According to r2SCAN+rVV10, perovskite-phase CaTiO3 with 1 scandium and 1 niobium co-substituted for titanium in every 8 formula units (minimum-energy configuration among those sampled, fully optimized, P1 symmetry, a ≤ b ≤ c in pseudocubic notation) (remark: not checked against measurements; includes local shifts around the defects) has a polar displacement parallel to a averaged over titanium sites of 0.009 Å, an average Ti polar off-centering along b of 0.007 Å and a site-averaged Ti polar displacement δc of 0.056 Å.

At the DFT (PBEsol) level, anatase TiO2 with 1 Zn for Ti and 1 O vacancy in 12 formula units (lowest arrangement found, stress-free, space group Cm, the ideal anatase cell's axes a ≤ b) (remark: not checked against measurements; an anion lies between two sites, so this means little; includes local shifts around the defects) shows a polar displacement parallel to a averaged over titanium sites of 0.000 Å, an average Ti polar off-centering along b of 0.010 Å, a site-averaged Ti polar displacement δc of 0.017 Å and an ionic dipole moment per unit volume from formal charges of 4.8 μC/cm².

According to r2SCAN+rVV10, perovskite-structured SrTiO3 ((001) film at +3% biaxial strain, space group Ima2, pseudocubic axes a ≤ b) (remark: not checked against measurements; omits the quantum motion that keeps real SrTiO3 non-polar) has a polar displacement parallel to a averaged over titanium sites of 0.143 Å, an average Ti polar off-centering along b of 0.143 Å and a site-averaged Ti polar displacement δc of 0.000 Å.

At the r2SCAN+rVV10 level, anatase TiO2 with 2 Al for Ti and 1 O vacancy in 16 formula units (one quasi-random cell, stress-free, space group P1, the ideal anatase cell's axes a ≤ b) (remark: not checked against measurements; includes local shifts around the defects) shows a polar displacement parallel to a averaged over titanium sites of 0.010 Å, an average Ti polar off-centering along b of 0.029 Å, a site-averaged Ti polar displacement δc of 0.025 Å and an ionic dipole moment per unit volume from formal charges of 5.2 μC/cm².

At the DFT (PBEsol) level, RP Ca3Ti2O7 ((001) film at +2% biaxial strain, space group Cmc21, the ideal Ruddlesden-Popper cell's axes a ≤ b) (remark: not checked against measurements) shows a polar displacement parallel to a averaged over titanium sites of 0.105 Å, an average Ti polar off-centering along b of 0.105 Å and a site-averaged Ti polar displacement δc of 0.000 Å.

According to DFT-LDA, rutile TiO2 with 2 Sc_Ti and 1 V_O per 8-f.u. cell (lowest arrangement found, (110) film clamped to the lattice of RuO2, space group Imm2, the ideal rutile cell's axes a ≤ b) (remark: not checked against measurements; for one orientation of the dopants; undoped rutile TiO2 comes out much too soft; includes local shifts around the defects) has a polar displacement parallel to a averaged over titanium sites of 0.068 Å, an average Ti polar off-centering along b of 0.068 Å, a site-averaged Ti polar displacement δc of 0.000 Å and an ionic dipole moment per unit volume from formal charges of 11.1 μC/cm².

According to DFT-LDA, Zr-substituted perovskite SrTiO3 (1 Zr on Ti sites per 4 formula units) ((111) epilayer, in-plane strain ε∥ = +2%, space group P1, pseudocubic a ≤ b ≤ c) (remark: not checked against measurements; for one orientation of the dopants; omits the quantum motion that keeps real SrTiO3 non-polar; includes local shifts around the defects) has a polar displacement parallel to a averaged over titanium sites of 0.053 Å, an average Ti polar off-centering along b of 0.057 Å and a site-averaged Ti polar displacement δc of 0.090 Å.

At the DFT (PBEsol) level, perovskite CaTiO3 with 2 Y substituting for Ca and 1 Ca vacancy per 8 formula units (most stable of the arrangements considered, mechanically free, symmetry Pm, pseudocubic a, b, c from shortest to longest) (remark: not checked against measurements; the perovskite cell's tilts and polarity may come from its cation order; includes local shifts around the defects) shows a polar displacement parallel to a averaged over titanium sites of 0.000 Å, an average Ti polar off-centering along b of 0.045 Å and a site-averaged Ti polar displacement δc of 0.090 Å.

At the r2SCAN+rVV10 level, anatase TiO2:In,Mo (2 In and 1 Mo at Ti sites, 8-formula-unit cell) (space group P1, fully optimized lattice, most stable atomic arrangement found, axes referred to ideal anatase with a ≤ b) (remark: not checked against measurements; includes local shifts around the defects) shows a polar displacement parallel to a averaged over titanium sites of 0.016 Å, an average Ti polar off-centering along b of 0.058 Å and a site-averaged Ti polar displacement δc of 0.049 Å.

At the DFT (PBEsol) level, perovskite SrTiO3 with 4 Ba for Sr in 8 formula units (one quasi-random cell, (110) film at +2% biaxial strain, space group Cc, pseudocubic axes a ≤ b) (remark: not checked against measurements; for one orientation of the dopants; omits the quantum motion that keeps real SrTiO3 non-polar; includes local shifts around the defects) shows a polar displacement parallel to a averaged over titanium sites of 0.093 Å, an average Ti polar off-centering along b of 0.093 Å and a site-averaged Ti polar displacement δc of 0.139 Å.

According to r2SCAN+rVV10, rutile-type TiO2 with 1 substitutional Al on the Ti sublattice and 1 interstitial H per 8-formula-unit cell (most stable arrangement found, (001)-oriented film, +2% in-plane biaxial strain, P1 symmetry, axes of the ideal rutile cell, a ≤ b) (remark: not checked against measurements; undoped rutile TiO2 comes out much too soft; includes local shifts around the defects) has a polar displacement parallel to a averaged over titanium sites of 0.064 Å, an average Ti polar off-centering along b of 0.010 Å, a site-averaged Ti polar displacement δc of 0.046 Å and an ionic dipole moment per unit volume from formal charges of 13.6 μC/cm².

According to DFT (PBEsol), anatase TiO2 co-doped with 1 Sr substituting for Ti and 2 interstitial H per 16 formula units (space group C2, fully optimized lattice, most stable atomic arrangement found, axes referred to ideal anatase with a ≤ b) (remark: not checked against measurements; includes local shifts around the defects) has a polar displacement parallel to a averaged over titanium sites of 0.019 Å, an average Ti polar off-centering along b of 0.019 Å, a site-averaged Ti polar displacement δc of 0.000 Å and an ionic dipole moment per unit volume from formal charges of 2.7 μC/cm².

According to r2SCAN+rVV10, the Ruddlesden-Popper phase Sr3Ti2O7 with 2 La-for-Sr and 2 Na-for-Sr substitutions per 2 formula units (lowest arrangement found, stress-free, space group Cc, the ideal Ruddlesden-Popper cell's axes a ≤ b) (remark: not checked against measurements; includes local shifts around the defects) has a polar displacement parallel to a averaged over titanium sites of 0.006 Å, an average Ti polar off-centering along b of 0.006 Å and a site-averaged Ti polar displacement δc of 0.098 Å.

According to DFT-LDA, anatase TiO2:Sc,Sb (1 Sc and 1 Sb at Ti sites, 8-formula-unit cell) (stress-free Cm phase, most stable arrangement tested, ideal anatase frame with a ≤ b) (remark: not checked against measurements; includes local shifts around the defects) has a polar displacement parallel to a averaged over titanium sites of 0.000 Å, an average Ti polar off-centering along b of 0.003 Å and a site-averaged Ti polar displacement δc of 0.012 Å.

At the r2SCAN+rVV10 level, rutile TiO2 with 1 Mg_Ti and 1 V_O per 8-f.u. cell (lowest-energy configuration found, (001) film under 0% biaxial strain, space group Cm, ideal rutile axes with a ≤ b) (remark: not checked against measurements; undoped rutile TiO2 comes out much too soft; includes local shifts around the defects) shows a polar displacement parallel to a averaged over titanium sites of 0.000 Å, an average Ti polar off-centering along b of 0.000 Å, a site-averaged Ti polar displacement δc of 0.090 Å and an ionic dipole moment per unit volume from formal charges of 14.5 μC/cm².

According to DFT-LDA, Zr-substituted perovskite CaTiO3 (5 Zr on Ti sites per 8 formula units) (P1, one SQS, σij = 0, pseudocubic frame with a ≤ b ≤ c) (remark: not checked against measurements; includes local shifts around the defects) has a polar displacement parallel to a averaged over titanium sites of 0.070 Å, an average Ti polar off-centering along b of 0.001 Å and a site-averaged Ti polar displacement δc of 0.069 Å.

At the DFT-LDA level, (Al, Ta) co-doped rutile TiO2 with 1 Al and 1 Ta on Ti sites in 8 formula units (lowest-energy configuration found, (110) film under -2% biaxial strain, space group Cm, ideal rutile axes with a ≤ b) (remark: not checked against measurements; for one orientation of the dopants; undoped rutile TiO2 comes out much too soft; includes local shifts around the defects) shows a polar displacement parallel to a averaged over titanium sites of 0.022 Å, an average Ti polar off-centering along b of 0.022 Å and a site-averaged Ti polar displacement δc of 0.025 Å.

According to r2SCAN+rVV10, perovskite SrTiO3 with 1 Sr replaced by La and 1 Ti by Al in a supercell of 4 formula units (lowest-energy configuration found, (001) film under -2% biaxial strain, space group P2, pseudocubic axes with a ≤ b) (remark: not checked against measurements; for one orientation of the dopants; omits the quantum motion that keeps real SrTiO3 non-polar; includes local shifts around the defects) has a polar displacement parallel to a averaged over titanium sites of 0.000 Å, an average Ti polar off-centering along b of 0.000 Å, a site-averaged Ti polar displacement δc of 0.010 Å and an ionic dipole moment per unit volume from formal charges of 0.1 μC/cm².

At the DFT-LDA level, a rutile (100) TiO2/SnO2 SL (cation planes per layer: 3/3, stress: 0, space group: P2, axes: ideal rutile) (remark: not checked against measurements; undoped rutile TiO2 comes out much too soft) shows a polar displacement parallel to a averaged over titanium sites of 0.000 Å, an average Ti polar off-centering along b of 0.000 Å and a site-averaged Ti polar displacement δc of 0.147 Å.

According to DFT (PBEsol), Ba-substituted perovskite SrTiO3 (3 Ba on Sr sites per 4 formula units) (most stable of the arrangements considered, mechanically free, symmetry Pm, pseudocubic a, b, c from shortest to longest) (remark: not checked against measurements; a lower form of the perovskite cell exists; omits the quantum motion that keeps real SrTiO3 non-polar; includes local shifts around the defects) has a polar displacement parallel to a averaged over titanium sites of 0.083 Å, an average Ti polar off-centering along b of 0.093 Å and a site-averaged Ti polar displacement δc of 0.093 Å.

At the DFT-LDA level, a rutile (001) TiO2/ZrO2 SL (orthorhombic Amm2, 3:3 cation planes per period, zero-stress geometry, ideal rutile frame with a ≤ b) (remark: not checked against measurements; undoped rutile TiO2 comes out much too soft) shows a polar displacement parallel to a averaged over titanium sites of 0.064 Å, an average Ti polar off-centering along b of 0.064 Å and a site-averaged Ti polar displacement δc of 0.000 Å.

According to DFT-LDA, rutile TiO2 ((111) film clamped to the lattice of IrO2, space group Cm, the ideal rutile cell's axes a ≤ b) (remark: not checked against measurements; functionals disagree on whether it's polar; its symmetry isn't settled; undoped rutile TiO2 comes out much too soft) has a polar displacement parallel to a averaged over titanium sites of 0.001 Å, an average Ti polar off-centering along b of 0.001 Å, a site-averaged Ti polar displacement δc of 0.002 Å and an ionic dipole moment per unit volume from formal charges of 0.6 μC/cm².

According to DFT (PBEsol), Sn-substituted perovskite SrTiO3 (4 Sn on Ti sites per 8 formula units) (Cc (No. 9), one stress-free SQS cell, pseudocubic setting with a ≤ b ≤ c) (remark: not checked against measurements; its symmetry isn't settled; omits the quantum motion that keeps real SrTiO3 non-polar; includes local shifts around the defects) has a polar displacement parallel to a averaged over titanium sites of 0.031 Å, an average Ti polar off-centering along b of 0.058 Å and a site-averaged Ti polar displacement δc of 0.058 Å.

At the DFT-LDA level, the rutile modification of TiO2 ((111) film at -3% biaxial strain, space group Cm, the ideal rutile cell's axes a ≤ b) (remark: not checked against measurements; functionals disagree on how polar it is; undoped rutile TiO2 comes out much too soft) shows a polar displacement parallel to a averaged over titanium sites of 0.013 Å, an average Ti polar off-centering along b of 0.013 Å and a site-averaged Ti polar displacement δc of 0.009 Å.